Simulation summary

crystal  symmetry  functional  remark  bulk modulus [GPa]
MgZrRu4  F-43m  HSE06  -  219
ZnCuTiGe  Pmmm  PBEsol  -  135
Ga3AgCa  I-4m2  PBEsol  -  67
LaH2I  P-3m1  rVV10  -  35
InCd2LiSe2S2  Fmm2  PBEsol  -  44
KRbSe  P42/mmc  PBEsol  -  16
In2Al4N3Sb3  P3m1  MACE-MPA-0 (machine-learned potential)  doubtful: it relaxed to a cell whose proportions differ from the given one's by over 8%  58
Ag5Sn  R32  PBEsol  -  108